Calculated properties

compound; space group; method; remark; net magnetic moment μ [μB/atom]
rhombohedral CuTaO3; R-3, No. 148; r2SCAN+U; -; 0.00
rhombohedral ZrMoC2; R3m, No. 160; r2SCAN; -; 0.00
cubic Ag3Sn5P6; I-43m, No. 217; HSEsol; -; 0.00
orthorhombic BaPrCuS3; Pnma, No. 62; r2SCAN+rVV10; 4f moments left out; 0.00
orthorhombic Y3SbTe2; Immm, No. 71; r2SCAN+rVV10; -; 0.00
hexagonal Tc2Ru2C; P63/mmc, No. 194; r2SCAN; -; 0.00
10H-SiC; P3m1, No. 156; r2SCAN; -; 0.00
orthorhombic MgInAlS4; Imma, No. 74; vdW-DF3-opt2; -; 0.00
cubic Ba3SrO4; Pm-3m, No. 221; HSE06; -; 0.00
rhombohedral Ga2Al3; R-3m, No. 166; revTPSS; -; 0.00
monoclinic SmAcBe2O5; C2, No. 5; r2SCAN; 4f moments left out; 0.00
orthorhombic LiCa3C20; Pmmm, No. 47; r2SCAN; -; 0.00
cubic SiB4As3; P-43m, No. 215; r2SCAN; -; 0.00
monoclinic Cs4AgCdSnSb; Cm, No. 8; r2SCAN+rVV10; -; 0.00
orthorhombic Sr2SiO4; Pna21, No. 33; r2SCAN; -; 0.00
Ge2SiTe3; P3m1; r2SCAN+rVV10; -; 0.00
orthorhombic Sc4HfN5; Immm, No. 71; r2SCAN; -; 0.00
Ag2GeO3; P212121; r2SCAN; -; 0.00
Zn4GeO6; I-42d; HSE06; -; 0.00
ReB; P-6m2; PBEsol; -; 0.00
Dy5Ga2Sn9; Immm; r2SCAN; 4f moments left out; 0.00
orthorhombic VW4Mo4; Fmmm, No. 69; r2SCAN; -; 0.00
tetragonal CdGa2SiP4; I-4, No. 82; r2SCAN; -; 0.00
Ba4Re6O19; I23; r2SCAN; -; 0.00
hexagonal NaVMo2Se6; P63/mcm, No. 193; r2SCAN; -; 0.00
orthorhombic Ca2Cu9Au; Pmm2, No. 25; r2SCAN; -; 0.00
TiTaB2; Pmc21; PBEsol; -; 0.00
Zr10Ir9AuGe2Sb8; Cm; r2SCAN+rVV10; -; 0.00
monoclinic Li2TiO2; P21/m, No. 11; r2SCAN; -; 0.00
monoclinic PtSnS4; P2/m, No. 10; r2SCAN+rVV10; -; 0.00
HfIr2B2; Cc; r2SCAN; -; 0.00
Ti3B2N2; R-3m; r2SCAN; -; 0.00